[DFT-PBEsol] TiWO₅ (Amm2, No. 38), biaxial ε_∥ = -3.6%, (001) plane: calculated band gap = 0.00 eV
[GW (G₀W₀@PBE)] Mg₂Hg₃Se₅ (Imm2, No. 44): calculated band gap = 0.88 eV
[DFT-PBEsol] HfVTi₂O₈ (Cmmm, No. 65), +1.6% [100] uniaxial strain, lateral dimensions fixed: calculated band gap = 0.00 eV
[HSEsol] Pb2HfZrO6 (Fm-3m): calculated band gap = 3.39 eV